Simulation summary

monoclinic HfO2 (P21/c, #14), complex formed by N substituting for O and In substituting for Hf, charge +3, spin 1/2, on the O site with 3 Hf at a mean 2.08 Å, about C1 symmetry, nucleus: O with 1 N at 1.37 Å and 3 Hf at 2.24 to 2.38 Å, 1.37 Å from the atom with the most spin by r2SCAN on HSE06 geometries (remark: in a test radical the isotropic part was over 25% off the all-electron value) => ¹⁷O A_iso -20.7 MHz, uniaxial hyperfine constant b of the oxygen-17 nucleus (A∥ = a + 2b) -21.2 MHz
α-Al2O3, complex formed by F substituting for O and Cl substituting for O, charge +1, spin 1/2, about C1 symmetry, nucleus: O with 4 Al at 1.83 to 2.04 Å, 2.04 Å from the atom with the most spin by PBEsol on HSE06 geometries (remark: this charge is never the stable one) => ¹⁷O A_iso -126 MHz, uniaxial hyperfine constant b of the oxygen-17 nucleus (A∥ = a + 2b) -9.38 MHz, ¹⁷O NQCC 3.00 MHz, site spin magnetisation (Voronoi-cell integration) 0.080 electrons
monoclinic ZrO2 (P21/c, #14), complex formed by Ta substituting for Zr and Sc substituting for Zr, charge +1, spin 1/2, about C1 symmetry, nucleus: O with 1 Sc at 2.06 Å and 2 Zr at 2.07 to 2.12 Å, 2.84 Å from the atom with the most spin by r2SCAN on HSE06 geometries (remark: in a test radical the isotropic part was over 25% off the all-electron value) => ¹⁷O A_iso -10.2 MHz, uniaxial hyperfine constant b of the oxygen-17 nucleus (A∥ = a + 2b) -10.2 MHz